DFT results

the product complex of the gas-phase ligand exchange BHBr2 + BH3 → BH2Br + BH2Br (2S+1 = 1) was studied in ωB97X-D3(BJ), where its B-Br distance (bond that the reaction breaks) equals 3.19 Å, its B-Br Mayer bond order (bond that the reaction breaks) equals 0.05, its B-H distance (bond that the reaction breaks) equals 2.57 Å, its B-H Mayer bond order (bond that the reaction breaks) equals 0.00, its B-H distance (bond that the reaction forms) equals 1.19 Å and its B-H Mayer bond order (bond that the reaction forms) equals 1.00.